Crystal  Space group  Method  Result
TlCuAu2S2  C2/m  DFT-HSE06  calculated energy band gap 1.47 eV
CuRuF8  P-1  DFT-r2SCAN  volume per atom 12.8 Å³/atom